DFT (r2SCAN) predicts that ZrTeF2 (Pmmn) has a directional harmonic mean hole mass ⟨1/mh*⟩⁻¹ of 0.539 m0 and a median optical transition energy E_med of 3.655 eV. MS2 predicts that BiGaTeO6 (P312) has an average electron effective mass of 0.44 m0. PET-MAD-S 1.6 (machine-learned potential) predicts that rhombohedral Nb₄GaC₂ (R3̄m, #166) has a formation enthalpy of -0.6 eV/atom. GW (G0W0 from PBEsol) predicts that monoclinic Ba₂Si₃O₈ (P2₁, #4) (+1.5% (001) biaxial strain, out-of-plane dimension fixed) has a theoretical direct band gap of 6.631 eV. hybrid DFT (HSE06) gives monoclinic CuBi₂O₆ (C2, #5) a maximum local spin moment of 0.731 μ_B. PET-OMAD-S (machine-learned potential) gives tetragonal Cr₃C₂ (P4/mbm, #127) (+1.5% isotropic strain within the (110) plane) a strain energy per atom of 5.997 meV atom⁻¹ and a mean in-plane stress (negative in compression) of 7.737 GPa. DFT (r2SCAN) gives BaCu2GaS4 (I-42m) an a-axis length of 6.409 Å, a unit cell dimension c of 8.216 Å, a theoretical density of 4.551 g/cm³ and a mean nearest-neighbour (NN) spacing of 2.411 Å. DD-RSH-CAM gives rhombohedral Na₃YCl₆ (R3̄, #148) a theoretical direct band gap of 8.993 eV.